Calculated properties

When a Ge2HfZr(010) slab (Pmc21) (10.7 Å thick film) is calculated with r2SCAN meta-GGA, the mean distance to the nearest neighbour is 2.660 Å, the distance between the film's outermost nuclei is 9.855 Å and the shortest distance between two atoms is 2.574 Å.

When a Bi2CaSn2(001) slab (Cmcm) (6.9 Å thick film) is calculated with DFT (PBEsol), the mean distance to the nearest neighbour is 3.186 Å, the distance between the film's outermost nuclei is 4.835 Å and the shortest distance between two atoms is 3.059 Å.

We ran DFT (PBEsol) on an AlGdNi(10-10) slab (P-62m) (17.7 Å thick film) and found that its mean distance to the nearest neighbour is 2.636 Å, its distance between the film's outermost nuclei is 16.79 Å and its shortest distance between two atoms is 2.485 Å.

We ran HSE06 hybrid DFT on the (100) surface of K2CdCl4 (C2/m) (22.9 Å film) and found that its mean distance to the nearest neighbour is 2.773 Å, its distance between the film's outermost nuclei is 20.96 Å and its shortest distance between two atoms is 2.546 Å.